DFT results

half-Heusler TiPtGe (F-43m), +0.75% uniaxial strain along [110] by HSE06 hybrid DFT → theoretical bandgap energy 1.6 eV
AlNi$_4$PZn (P4/mmm) by SevenNet-0 (machine-learned potential) → lowest zone-center optical phonon frequency (negative if imaginary) 82.57 cm^-1
Ba$_2$Ir (P6$_3$mc) by HSE12 → DOS near E$_F$ (about ±0.2 eV) 0.548 states/eV per atom
BeCs$_2$O$_2$ (I4/mmm) by PBEsol+D3(BJ) → V/N 23 Å^3/atom
CsLiO$_4$S (F$\bar{4}$3m) by r2SCAN+D4 → ε$_s$ 5
Ba$_2$CuNiO$_4$ (C2/m), under biaxial strain of -3% in the (001) plane, other dimensions fixed by PBEsol+DMFT → max. long-lived d moment (PM state) 0.797 μB, largest instantaneous d-shell magnetic moment 0.929 μB
Cu$_3$Mg (I4/mmm) by r2SCAN+D3(BJ) → V/N 13 Å^3/atom
CGe$_2$Pt$_3$Ti$_3$ (I$\bar{4}$m2) by HSE06 hybrid DFT → theoretical bandgap energy 1.3 eV
As$_2$Au$_2$Cs$_3$K (Pm) by HSE06 hybrid DFT → formation enthalpy -0.5 eV/atom
ScIn2AlN4 (R-3m) by DFT (PBEsol) → formation enthalpy -0.7 eV/atom
As$_2$BaCuMg (I$\bar{4}$m2) by r2SCAN meta-GGA → theoretical bandgap energy 0.0 eV
MgSn$_8$ (I4/mmm) by PET-OMat-S (machine-learned potential) → formation enthalpy 0.0 eV/atom
CdSe$_2$Te$_2$Zn$_3$ (P3m1) by PET-MAD-S 1.6 (machine-learned potential) → elastic stiffness coefficient c$_{44}$ 17.30 GPa, ν$_H$ 0.308, polycrystalline longitudinal sound velocity 3.720 km s⁻¹, S-wave velocity of the polycrystalline material 1.958 km s⁻¹, Debye temperature Θ$_D$ from the average sound velocity 217.0 K
Al$_2$As$_3$In$_2$P (P3m1), -2.4% (10$\bar{1}$0) biaxial strain by PET-MAD-S 1.6 (machine-learned potential) → E$_{strain}$ 11.18 meV per atom, mean in-plane stress (negative in compression) -3.119 GPa
AlMnNb (P6$_3$/mmc), at the lattice parameters of TiNbAl by PBEsol+SOC (remark: doubtful) → DOS near E$_F$ (about ±0.2 eV) 0.761 states/eV per atom
AuLaPd$_4$ (Cmmm) by r2SCAN+SOC → V/N 19 Å^3/atom